First-principles data

CaIn6Pd [#123] was studied in DFT (r2SCAN), where its density equals 6.835 g/cm³, its mean distance to the nearest neighbour equals 2.873 Å, its lattice constant a equals 4.583 Å, its lattice constant c equals 9.665 Å and its mean distance from the In site to its first shell of neighbours equals 3.035 Å.
Within MS-PBEl, Al2HgO4 [#111] is found to have an energy of formation of -2.07 eV per atom.